WPtAg [#129] was studied in DFT (PBEsol), where its lowest zone-center optical phonon frequency (negative if imaginary) equals 44.38 cm-1.
Within HSE06 hybrid DFT, Nb5Pd [#65] (-1% biaxial strain in the (010) plane) is found to have a lowest zone-center optical phonon frequency (negative if imaginary) of 107.2 cm-1.
In2Al5Sb4As3 [#160] (at 3 GPa) was studied in HSE06 hybrid DFT, where its lowest zone-center optical phonon frequency (negative if imaginary) equals 27.76 cm-1.
Si4GeSn3 [#160] (+2% biaxial strain in the (0001) plane) was studied in PET-OMAD-S (machine-learned potential), where its lowest zone-center optical phonon frequency (negative if imaginary) equals 26.57 cm-1.
LiMoOsIn [F-43m] was studied in HSE12s, where its lowest zone-center optical phonon frequency (negative if imaginary) equals 144.5 cm-1.
HfRhAu2 [P4/mmm] was studied in PET-OMat-S (machine-learned potential), where its lowest zone-center optical phonon frequency (negative if imaginary) equals 67.17 cm-1.
Within r2SCAN meta-GGA, Zr2Ru [#164] (on the lattice of Ta2Ru) is found to have a lowest zone-center optical phonon frequency (negative if imaginary) of 119.5 cm-1.
Within SevenNet-0 (machine-learned potential), YSc3Cu4 [#123] is found to have a lowest zone-center optical phonon frequency (negative if imaginary) of 53.09 cm-1.
Within MACE-MPA-0 (machine-learned potential), PdAuNiSn [#156] is found to have a lowest zone-center optical phonon frequency (negative if imaginary) of 74.54 cm-1.
B2PN [#115] was studied in GFN1-xTB (tight binding), where its lowest zone-center optical phonon frequency (negative if imaginary) equals 387.7 cm-1.
Within SevenNet-0 (machine-learned potential), VRuIr2O8 [#71] is found to have a lowest zone-center optical phonon frequency (negative if imaginary) of 88.79 cm-1.
Within PET-OMat-S (machine-learned potential), CuAgCdSiS2Te2 [#5] is found to have a lowest zone-center optical phonon frequency (negative if imaginary) of 29.95 cm-1.
In5P2Sb3 [I-4m2] was studied in r2SCAN meta-GGA, where its lowest zone-center optical phonon frequency (negative if imaginary) equals 35.89 cm-1.
Within DFT (PBEsol), TaWNb2P4 [#42] is found to have a lowest zone-center optical phonon frequency (negative if imaginary) of 118.9 cm-1, an electron-phonon coupling constant λ of 0.192 and a conduction-electron mean free path at room temperature of 12.43 nm.
Within DFT (PBEsol), Tl2MnCl5Br [#107] is found to have a lowest zone-center optical phonon frequency (negative if imaginary) of 17.95 cm-1.
Within r2SCAN meta-GGA, Rb2NbCl3F [#71] is found to have a lowest zone-center optical phonon frequency (negative if imaginary) of 40.47 cm-1.
Within rVV10, HfZrSe3Te [#156] (+2% biaxial strain in the (0001) plane, other dimensions held) is found to have a lowest zone-center optical phonon frequency (negative if imaginary) of 20.71 cm-1.
Within DFT-LDA, chalcopyrite CGSe (+1.6% uniaxial strain along [100]) is found to have a lowest zone-center optical phonon frequency (negative if imaginary) of 67.55 cm-1.
Mg2Cd2Hg2TeS5 [#5] (+3% uniaxial strain along [010], other dimensions held) was studied in DFT (PBEsol), where its lowest zone-center optical phonon frequency (negative if imaginary) equals 22.69 cm-1.
Within HSE06+D3, Mg2Al2Te4Se [P-3m1] (+1% uniaxial strain along [1-100], other dimensions held) (remark: doubtful: the run may have ended in a false, metastable or unconverged electronic or spin state) is found to have a lowest zone-center optical phonon frequency (negative if imaginary) of 25.33 cm-1.
Pb2Ge2S3Se [#166] was studied in DFT (PBEsol), where its lowest zone-center optical phonon frequency (negative if imaginary) equals -65.85 cm-1.
Within DFT (PBEsol), KTaN2 [I-42d] is found to have a lowest zone-center optical phonon frequency (negative if imaginary) of 78.87 cm-1, a mean electronic dielectric constant ε∞ of 5.604, a n_avg (long-wavelength limit, mean over directions) of 2.367 and a linear birefringence (e-ray index minus o-ray index) of 0.070.
Within DFT (PBEsol), aluminium orthovanadate (AlVO4) [#63] is found to have a lowest zone-center optical phonon frequency (negative if imaginary) of 179.6 cm-1, a mean electronic dielectric constant ε∞ of 4.122, a κl,avg (300 K) of 20.86 W/(m·K), a mean κ_lat of the monoisotopic crystal at room temperature of 20.89 W/(m·K) and a n_avg (long-wavelength limit, mean over directions) of 2.030.
Mg2Y3Sc [#123] (-3% uniaxial strain along [100]) was studied in r2SCAN meta-GGA, where its lowest zone-center optical phonon frequency (negative if imaginary) equals 67.59 cm-1.